Calculated properties

ZrSi4C5 (space group No. 156) by GW (G0W0 from r²SCAN) => calculated E_gap 1.56 eV
BaMg2Si2O7 (space group No. 15), uniaxial [100] strain of +2%, laterally clamped by HSE06 => calculated E_gap 6.33 eV
LiHfCoGe (space group No. 216), lattice parameters set to LiHfIrGe values by r²SCAN => calculated E_gap 1.20 eV
YbFCl (space group P4/nmm), at 12 GPa by WC => calculated E_gap 0.29 eV